{"formula": "beta-Ga2O3", "sg": "C2/m", "case": "beryllium-zinc pair (Be_Ga–Zn_Ga)", "xc": "PBE0", "Eb (> 0 is attractive) for (Be_Ga-Zn_Ga)^0 formed from Be_Ga^0 + Zn_Ga^0 [eV]": 0.73, "Eb (> 0 is attractive) for (Be_Ga-Zn_Ga)^-1 formed from Be_Ga^0 + Zn_Ga^-1 [eV]": 0.30, "Eb (> 0 is attractive) for (Be_Ga-Zn_Ga)^-2 formed from Be_Ga^-1 + Zn_Ga^-1 [eV]": -0.33}
{"formula": "Ga4GeS7", "sg": "Pc", "case": "(010) surface plane, outermost layer GaS, subsurface Ge", "xc": "r2SCAN", "γ_surf [J/m2]": 0.3}
{"formula": "monoclinic HfO2", "sg": "P21/c", "case": "calcium-silicon pair (Ca_Hf–Si_Hf)", "xc": "r2SCAN", "remark": "some electrons of Ca_Hf–Si_Hf(-4) may be the host's own; Ca_Hf–Si_Hf(-4) may not be converged; some electrons of Si_Hf(-2) may be the host's own", "Eb (> 0 is attractive) for (Ca_Hf-Si_Hf)^-4 formed from Ca_Hf^-2 + Si_Hf^-2 [eV]": -0.35}
{"formula": "rutile SnO2", "case": "tin-site magnesium (Mg_Sn)", "xc": "r2SCAN", "ε(0/−1) − Ev [eV]": 0.07, "ε(−1/−2) − Ev [eV]": 0.59}
{"formula": "ordered Hf0.5Zr0.5O2", "sg": "Pc", "case": "fluorine-vacancy pair (F_O–V_Zr), chemically ordered alloy", "xc": "r2SCAN", "remark": "F_O–v_Zr(+1) can rearrange into a lower defect; the host may rearrange around F_O–v_Zr(+1); the host may rearrange around F_O–v_Zr(0); F_O–v_Zr can rearrange into a lower defect", "ε(+1/0) − Ev [eV]": 0.29}